Q: What does rev-vdW-DF2//r²SCAN+rVV10 give for the reaction HfCl4 → HfCl3* + Cl* at a full inhibitor layer of 1-hexyne (bound by BuCCH + OH* → C6H9* + H2O; 5.0 per nm²), less one molecule per cell, on amorphous HfO2 with 6.7 OH per nm² (1.19 nm² cell) (remark: not checked against measurements; one patch of a glass that a learned potential made; the top may be a constrained point on the way into the layer)?
A: The apparent barrier (transition state vs. separated reactants) is -0.04 eV and the transition-state destabilization by the inhibitor (positive if raised), inhibited minus uninhibited surface at their respective best sites is 1.72 eV.